We ran r2SCAN meta-GGA on ThNb₃O₉ (space group P2₁/m, #11) and found that its average atomic basin volume of thorium from Bader analysis is 17.2 Å^3, its average atomic basin volume of niobium from Bader analysis is 9.7 Å^3 and its average atomic basin volume of oxygen from Bader analysis is 13.7 Å^3.